With r2SCAN, we obtain for HfV2N2 (space group Immm) (on the lattice of HfTi2N2) an electronic density of states near the Fermi level (within about 0.2 eV) of 0.760 states/eV per atom, a Hill shear modulus of 88.24 GPa, a VRH Young's modulus of 224.2 GPa, an isotropic Poisson ratio (VRH) of 0.271, a polycrystalline longitudinal elastic wave velocity v$_{l}$ of 5.805 km/s and a shear sound speed (polycrystalline) of 3.256 km/s.